Calculated properties

ωB97X-D3(BJ) run on gas-phase proton-transfer reaction WO2Cl2 + HCOOH → WO2(HCOO)Cl + HCl finished: reacting W-Cl bond length in reactant 1 = 2.25 angstrom, W–Cl Mayer bond order in the first reactant (reacting bond) = 1.09, first reactant's Hirshfeld charge on tungsten = 0.78 e, length of the reacting H–O bond in the second reactant = 0.97 angstrom, H–O Mayer bond order in the second reactant (reacting bond) = 0.95
PBE0-D3(BJ) run on gaseous WCl4 finished: coordination bond length W-Cl, central atom to ligand = 2.237 angstrom, central W atomic charge from intrinsic atomic orbitals = 1.14 e, q(W) of the central atom from Bader analysis = 1.99 e
ωB97X-D3(BJ) run on gas-phase complex formed between WCl5 and Si(NH2)4 before they react to yield W(NHSi(NH2)3)Cl4 and HCl, doublet; second reactant: a molecular model of an amino group; surface modeled: silicon nitride finished: d(W–Cl) for the bond broken by the reaction = 2.28 angstrom, Mayer bond order (MBO) of the W–Cl bond cleaved during the reaction = 1.14, d(H–N) for the bond broken by the reaction = 1.02 angstrom, Mayer bond order (MBO) of the H–N bond cleaved during the reaction = 0.91, W-N bond distance (bond that forms during the reaction) = 2.25 angstrom, tungsten-nitrogen bond order from Mayer analysis for the bond that the reaction forms = 0.52
ωB97X-D3(BJ) run on the reactant complex of the gas-phase reaction WCl5 + Si(OH)(CH3)(OSiH3)2 → W(OSi(CH3)(OSiH3)2)Cl4 + HCl, doublet; second reactant: a molecular model of a silanol beside a methyl; surface modeled: a low-k organosilicate finished: d(W–Cl) for the bond broken by the reaction = 2.32 angstrom, Mayer bond order (MBO) of the W–Cl bond cleaved during the reaction = 1.04, d(H–O) for the bond broken by the reaction = 0.97 angstrom, Mayer bond order (MBO) of the H–O bond cleaved during the reaction = 0.88, W-O bond distance (bond that forms during the reaction) = 2.18 angstrom, tungsten-oxygen bond order from Mayer analysis for the bond that the reaction forms = 0.39
ωB97X-D3(BJ) run on pre-reaction adduct of WCl5 with the OSiH2OSiH2OSiH2 ring en route to W(OSiH2OSiH2OSiH2Cl)Cl4 in the gas phase, doublet; second reactant: a molecular model of a siloxane ring of three Si; surface modeled: silica finished: d(W–Cl) for the bond broken by the reaction = 2.32 angstrom, Mayer bond order (MBO) of the W–Cl bond cleaved during the reaction = 1.02, d(Si–O) for the bond broken by the reaction = 1.71 angstrom, Mayer bond order (MBO) of the Si–O bond cleaved during the reaction = 0.85, W-O bond distance (bond that forms during the reaction) = 2.25 angstrom, tungsten-oxygen bond order from Mayer analysis for the bond that the reaction forms = 0.29
ωB97X-D3(BJ) run on transition state for gas-phase ligand exchange between WCl5 and SiH2I2 to give WCl4I and SiH2ClI, doublet PES finished: W···Cl separation in the bond undergoing cleavage = 2.51 angstrom, W-Cl Mayer bond order (breaking bond) = 0.55, Si···I separation in the bond undergoing cleavage = 2.74 angstrom, Si-I Mayer bond order (breaking bond) = 0.63, interatomic distance R(W-I) of the incipient bond = 2.74 angstrom, Mayer bond order of the developing tungsten–iodine bond = 0.72
ωB97X-D3(BJ) run on gaseous WCl2Br3⁺, singlet, cation of: tribromodichlorotungsten finished: centre-to-ligand W–Cl distance = 2.236 angstrom, centre-to-ligand W–Br distance = 2.338 angstrom, Br-W-Br bond angle = 120 degrees, θ(Br–W–Cl) = 90 degrees, Cl-W-Cl bond angle = 180 degrees
ωB97X-D3(BJ) run on gas-phase abstraction from WCl5 by CH3 to form WCl4 and CH3Cl finished: reacting W-Cl bond length in reactant 1 = 2.30 angstrom, W–Cl Mayer bond order in the first reactant (reacting bond) = 1.10, first reactant's Hirshfeld charge on tungsten = 0.51 e
ωB97X-D3(BJ) run on gas-phase reaction WCl5 + Si(OH)(CH3)(OSiH3)2 → W(OSi(CH3)(OSiH3)2)Cl4 + HCl, second reactant: a molecular model of a silanol beside a methyl; surface modeled: a low-k organosilicate finished: reacting W-Cl bond length in reactant 1 = 2.30 angstrom, W–Cl Mayer bond order in the first reactant (reacting bond) = 1.10, first reactant's Hirshfeld charge on tungsten = 0.51 e, length of the reacting H–O bond in the second reactant = 0.96 angstrom, H–O Mayer bond order in the second reactant (reacting bond) = 0.93
ωB97X-D3(BJ) run on vapor-phase ligand metathesis of WO2Cl2 with Si2H6 giving WH(O)2Cl and SiH3SiH2Cl finished: reacting W-Cl bond length in reactant 1 = 2.25 angstrom, W–Cl Mayer bond order in the first reactant (reacting bond) = 1.09, first reactant's Hirshfeld charge on tungsten = 0.78 e, length of the reacting Si–H bond in the second reactant = 1.49 angstrom, Si–H Mayer bond order in the second reactant (reacting bond) = 0.95, Hirshfeld stockholder charge on the Si atom where the second reactant reacts = 0.2 e
ωB97X-D3(BJ) run on the reactant complex of the gas-phase insertion WOCl4 + SiF2 → WO(SiClF2)Cl3, singlet finished: d(W–Cl) for the bond broken by the reaction = 2.40 angstrom, Mayer bond order (MBO) of the W–Cl bond cleaved during the reaction = 0.77, W-Si bond distance (bond that forms during the reaction) = 3.45 angstrom, tungsten-silicon bond order from Mayer analysis for the bond that the reaction forms = 0.03, Si-Cl bond distance (bond that forms during the reaction) = 2.61 angstrom, silicon-chlorine bond order from Mayer analysis for the bond that the reaction forms = 0.37
ωB97X-D3(BJ) run on reactant complex of the gas-phase ligand exchange WOCl4 + SiH3N(CH3)2 → WO(N(CH3)2)Cl3 + SiH3Cl, S = 0 finished: d(W–Cl) for the bond broken by the reaction = 2.31 angstrom, Mayer bond order (MBO) of the W–Cl bond cleaved during the reaction = 1.04, d(Si–N) for the bond broken by the reaction = 1.79 angstrom, Mayer bond order (MBO) of the Si–N bond cleaved during the reaction = 0.89, W-N bond distance (bond that forms during the reaction) = 2.58 angstrom, tungsten-nitrogen bond order from Mayer analysis for the bond that the reaction forms = 0.24
ωB97X-D3(BJ) run on gas-phase complex formed between WCl5 and Si(OH)(NH2)3 before they react to yield W(OSi(NH2)3)Cl4 and HCl, doublet; second reactant: a molecular model of a silanol on nitride; surface modeled: silicon nitride finished: d(W–Cl) for the bond broken by the reaction = 2.35 angstrom, Mayer bond order (MBO) of the W–Cl bond cleaved during the reaction = 0.98, d(H–O) for the bond broken by the reaction = 0.97 angstrom, Mayer bond order (MBO) of the H–O bond cleaved during the reaction = 0.91, W-O bond distance (bond that forms during the reaction) = 3.89 angstrom, tungsten-oxygen bond order from Mayer analysis for the bond that the reaction forms = 0.00
ωB97X-D3(BJ) run on WOCl4 + SiF2 → WO(SiClF2)Cl3 (insertion, gas phase) finished: reacting W-Cl bond length in reactant 1 = 2.28 angstrom, W–Cl Mayer bond order in the first reactant (reacting bond) = 1.10, first reactant's Hirshfeld charge on tungsten = 0.69 e
ωB97X-D3(BJ) run on gaseous WClBr⁺, quartet, cation of: bromochlorotungsten finished: internuclear separation R(W–Cl) = 2.174 angstrom, internuclear separation R(W–Br) = 2.306 angstrom, θ(Br–W–Cl) = 145 degrees
ωB97X-D3(BJ) run on gas-phase protonolysis TS for WCl6 + (CH3)2NNH2 → W(CH3N(CH3)NH)Cl5 + HCl, singlet pathway finished: W···Cl separation in the bond undergoing cleavage = 3.18 angstrom, W-Cl Mayer bond order (breaking bond) = 0.49, H···N separation in the bond undergoing cleavage = 1.07 angstrom, H-N Mayer bond order (breaking bond) = 0.75, interatomic distance R(W-N) of the incipient bond = 2.16 angstrom, Mayer bond order of the developing tungsten–nitrogen bond = 1.20